compound  symmetry  case  functional  result
NbMoN$_2$  P6$_3$/mmc  biaxially strained by +3% in the (0001) plane, cell otherwise fixed  DFT-PBE  density of states within about 0.2 eV of the Fermi energy 0.379 states/eV per atom; strain energy 41.69 meV per atom; mean in-plane normal stress in the tension-positive convention 19.79 GPa
Heusler LiAg$_2$In  -  [111] axis strained uniaxially by -1%  WC  density of states within about 0.2 eV of the Fermi energy 0.279 states/eV per atom; average electron speed at the Fermi level 12.38 10⁵ m/s